Computed values

compound & method & remark & d(ad–Co), shortest, most stable site [Å] & height h at the preferred adsorption site, above the top atom of the clean surface [Å] & Bader charge at the most stable site [e] & absolute value of the Hirshfeld-projected spin moment on the adatom, most stable site [μB] \\
\hline
single Cu adatom on Al-substituted Co(0001) (Al in 1/4 of the top layer) & RPBE & the added element's arrangement is assumed & 2.44 & 1.64 & -0.01 & 0.10 \\